First-principles data

compound & symmetry & system & theory & ⟨δ⟩ relative to CaSnO$_{3}$ or SnO$_{2}$ [mm/s] \\
\hline
Ni$_{3}$Sn$_{2}$ & Pnma & Sn-119 Mossbauer data & r²SCAN & 1.60 \\